DFT results

1. VNb3Ti2N6 (Cm): GGA-PBE density of states within about 0.4 eV of the Fermi level 0.469 states/eV per atom, spin polarisation near the Fermi level 0.98 %, largest spin moment on one atom 0.299 μB
2. InGaSb2 (P3m1), at 6 GPa: PET-OMAD-S (machine-learned potential) (remark: without LO-TO splitting) highest zone-center phonon frequency 231 cm-1
3. WMo3S8 (Imm2), -2% equibiaxial strain in (010): GFN1-xTB (tight binding) (remark: doubtful: it relaxed to a cell whose proportions differ from the given one's by over 8%) theoretical band gap 1.41 eV
4. Sc5AlN6 (C2/m), +2% biaxial strain in the (001) plane, other dimensions held: GGA-PBE mean distance to the nearest neighbour 2.201 Å, shortest distance from Sc to its first shell of neighbours 2.207 Å, longest distance from Sc to its first shell of neighbours 2.325 Å